First-principles data

LDA on r²SCAN+rVV10 geometries predicts that a free-standing (101) slab of tetragonal (P42/nmc) HfO2 with 6 cation layers (indexing cell: 3.6 × 3.6 × 5.2 Å, surfaces: bare, defects per 45 Å² cell: 2 Nd_Hf and 1 V_O, dopant position: second cation layer) (remark: the same calculation in r2SCAN+rVV10 missed its lab check; the doped film is only metastable; includes the doped film's leaving its phase with the dopants in the middle) has a segregation energy from the film's middle (negative if favorable) of -0.049 eV per Nd.